## Cs₂SiTe₃ (C2/m, no. 12)
r²SCAN results
modulus of rigidity: 4 GPa
Young modulus: 11 GPa

## ilmenite LiNbO₃
r²SCAN results
E_form: -2.77 eV atom⁻¹
measured: LiNbO3 (hexagonal, R3c): formation enthalpy = -1365.2 kJ/mol (298 K)

## Cs₂PdGeO₄ (2 0 1) surface (P4₂/m, no. 84)
r²SCAN results
remark: may be polar
surface energy: 0.40 J/m^2

## Ti₂CuHg (P4/nmm, no. 129)
r²SCAN results
E_form: -0.10 eV atom⁻¹